DFT results

## BSeS (space group P-1)
r2SCAN with spin–orbit coupling results
r²SCAN energy gap with spin-orbit interaction: 1.97 eV